Simulation summary

## wurtzite AlN (P63mc), C on N's site next to Ti on Al's site, charge 0
r2SCAN results
remark: such values missed their lab check
initial-state N 1s core-level shift (CLS) in binding energy vs. pristine bulk, mean over 3 atoms 2.4 Å from the defect centre: 0.26 eV
initial-state N 1s core-level shift (CLS) in binding energy vs. pristine bulk, mean over 3 atoms 3.9 Å from the defect centre: -0.10 eV
initial-state ΔBE(N 1s) vs. defect-free crystal (single atom at r = 4.0 Å from defect center): 0.23 eV